First-principles data

amorphous SiO2 with 4.1 OH per nm², dicarbonyl(cyclopentadienyl)cobalt adsorbed on a full inhibitor layer of bis(dimethylamino)dimethylsilane (bound by SiMe2(NMe2)2 + H* → SiC4H12N* + C2H7N; 2.1 per nm²), 1.45 nm² cell | r²SCAN+rVV10 (remark: one patch of a glass that a learned potential made; the slab has a lower form) | shortest hydrogen–silicon distance, from the molecule to the surface 3.04 Å | vertical distance of the precursor's Co above the undisturbed layer's highest heavy atom 1.1 Å | Bader net charge of the adsorbate 0.00 e